Simulation summary

Q: What does PBEsol give for Au$_2$Rb$_2$IBr$_5$ in P1, No. 1?
A: The compression modulus is 15 GPa.

Q: What does PET-MAD-S 1.6 (machine-learned potential) give for Bi$_4$Se$_3$SI$_4$ in Pm, No. 6?
A: The compression modulus is 13 GPa.

Task: estimate the PET-OMAD-S (machine-learned potential) result for NbTa$_4$C$_5$ in C2/m, No. 12.
Answer: compression modulus 301 GPa

Task: estimate the PET-MAD-S 1.6 (machine-learned potential) result for In$_5$AlY$_2$ in I4/mmm, No. 139.
Answer: compression modulus 58 GPa

Q: What does PET-MAD-S 1.6 (machine-learned potential) give for Zr$_2$Hf$_2$C$_3$N in R$\bar{3}$m, No. 166?
A: The compression modulus is 220 GPa.

Q: What does MACE-MPA-0 (machine-learned potential) give for CoMoTi in Ima2, No. 46?
A: The compression modulus is 192 GPa.

Q: What does PET-OMat-S (machine-learned potential) give for Ni2InSb in Pmn21?
A: The compression modulus is 88 GPa.

Q: What does PBEsol give for coloradoite (mercuric telluride)?
A: The compression modulus is 42 GPa.
As measured, it has a bulk modulus of 43 GPa (zincblende).

Q: What does PET-MAD-S 1.6 (machine-learned potential) give for Pt$_4$KCsSe$_6$ in R3m, No. 160?
A: The compression modulus is 25 GPa.

Q: What does MACE-MPA-0 (machine-learned potential) give for TaScGe$_4$ in F222, No. 22?
A: The compression modulus is 139 GPa.

Q: What does PBEsol give for TiRbPBr$_2$ in P$\bar{6}$m2, No. 187?
A: The compression modulus is 40 GPa.

Q: What does PBEsol give for AuCa$_2$N in Cmcm, No. 63?
A: The compression modulus is 66 GPa.

Q: What does PBE give for Mg3Sn2SiN6 in P31m?
A: The compression modulus is 126 GPa.

Task: estimate the LDA result for Al$_4$PAs$_3$ in Amm2, No. 38.
Answer: compression modulus 78 GPa

Task: estimate the LDA result for Cd$_4$S$_2$TeSe in Pm, No. 6.
Answer: compression modulus 57 GPa

Task: estimate the PET-MAD-S 1.6 (machine-learned potential) result for rhombohedral Ba4HgCdSn2 in R-3m.
Answer: compression modulus 29 GPa